First-principles data

## MnMoTeO6 in P21212
r2SCAN+U+rVV10 results
abs(m_spin) on Mn (SOC): 4.20 μB

## YbAlO3 in Pnma
r2SCAN results
abs(m_spin) on Yb (SOC): 0.86 μB
total spin magnetic moment with spin-orbit coupling: 0.92 μB per formula unit

## CeAgOTe in P4/nmm
r2SCAN results
abs(m_spin) on Ce (SOC): 0.92 μB

## Ti6IrAu in Pm-3
r2SCAN results
abs(m_spin) on Ti (SOC): 0.39 μB
total spin magnetic moment with spin-orbit coupling: 1.00 μB per formula unit

## Tl2Mn2InS6 in C2/m
r2SCAN results
abs(m_spin) on Mn (SOC): 3.50 μB
total spin magnetic moment with spin-orbit coupling: 6.99 μB per formula unit

## VTeSe4 in C2/m
r2SCAN+rVV10 results
abs(m_spin) on V (SOC): 1.53 μB
abs(m_spin) on Se (SOC): 0.12 μB
total spin magnetic moment with spin-orbit coupling: 1.12 μB per formula unit

## Fr2CoF5 in Pmmm
r2SCAN+U results
abs(m_spin) on Co (SOC): 3.11 μB

## CuPtO4 in P21/c
r2SCAN+U results
abs(m_spin) on Cu (SOC): 0.93 μB
abs(m_spin) on Pt (SOC): 0.29 μB
total spin magnetic moment with spin-orbit coupling: 2.85 μB per formula unit